Computed values

Compound	Case	Method	Remark	Reactive adsorption energy from the gas (negative if exothermic) [eV]
SiMe3Cl adsorbed on GaN(0001), with three F for every four top Ga atoms	coverage 0.95 per nm², reacted: split into SiC3H9 (on F) and Cl (on Ga), 1 Si-Cl bond opened	HSE06-D3//r²SCAN+rVV10	not checked against measurements; the slab has an unscreened polarization field; other products may be lower	-2.15
SOCl2 adsorbed on Si(111), with one H on each top Si atom	coverage 0.87 per nm², reacted: split into SOCl (on Si) and Cl (on Si), 1 S-Cl bond opened	ωB97M-V//r²SCAN+rVV10	not checked against measurements; other products may be lower	-1.41